First-principles data

| Formula | Symmetry | System | Functional | Result |
|---|---|---|---|---|
| ordered BeS0.5Te0.5 | No. 122 | under biaxial strain of +1.2% in the (001) plane | GAM | total (electronic + ionic) dielectric constant 8.9 |
| TiTaC | No. 160 | - | RPA@r²SCAN | heat of formation -0.62 eV atom⁻¹ |